Crystal; Space group; Functional; Shear modulus μ [GPa]; E [GPa]
Cs4TiO4 (cesium orthotitanate); P2_1/c, monoclinic; r2SCAN; 10; 26
ThTiO4; I4_1/amd, tetragonal; r2SCAN; 52; 140
Bi(TeO3)I; Pnma, orthorhombic; r2SCAN+D4; 13; 33
KNaLa4Ge2Te3; P3m1; PBEsol; 17; 44